Crystal  Symmetry  System  Method  Softest optical mode frequency at q = 0 (negative if unstable) [cm⁻¹]
rock-salt ZnO  Fm-3m  +2% uniaxial strain along [110]  PW91  174.6
CuW  P4/mmm  -  DFT-r2SCAN  157.8